DFT results

| crystal | symmetry | theory | remark | TO phonon at Γ [cm⁻¹] | experimental value |
|---|---|---|---|---|---|
| potassium yttrium fluoride K3YF6 | P21/c, No. 14 | r²SCAN+D4 | the highest polar mode's | 416 | - |
| rocksalt CrN | - | r²SCAN-L | - | 365 | - |
| Li3NiCoMnO6 | C2, No. 5 | DFT (PBE) | the highest polar mode's | 564 | - |
| zircon-type TmPO4 | - | DFT (PBE) | the highest polar mode's | 1018 | - |
| cubic NiO | - | vdW-DF-cx | - | 364 | zone-centre TO phonon 401 cm⁻¹ (NaCl type) |
| mercury chloride HgCl | I4/mmm, No. 139 | DFT (PBE) | the highest polar mode's | 240 | - |
| delafossite CuGaO2 | - | r²SCANh | the highest polar mode's | 633 | - |
| zincblende HgTe | - | rVV10 | - | 99.6 | zone-centre TO phonon 119 cm⁻¹ (zincblende, 77 K) |